Computed values

MoF6 adsorbed on OH-terminated amorphous InGaZnO4 (6.9 OH nm⁻²), coverage 0.86 per nm², reacted: MoOF6 (with O from the surface, on In and Zn) by rev-vdW-DF2//r2SCAN+rVV10 (remark: not checked against measurements; one small patch, and a learned potential made the glass; the surface is metastable, as it has a lower form; other products may be lower) -> reactive chemisorption energy, gas-phase reference (negative = exothermic) -1.84 eV
α-quartz SiO2(0001) with 9.7 geminal silanols per nm², then modified (OH replaced by F: 6.3 per nm²), recoil ejection of SiF2 from the surface, kick along the outward normal to the group SiF2 as a whole, which has 2 Si-O bonds to the surface and whose Si lies 1.28 Å below the highest atom, 1.44 nm² cell at 0 K by RPBE on r2SCAN geometries (remark: not checked against measurements) -> energy to remove a neutral SiF2 fragment to infinity without any relaxation 9.24 eV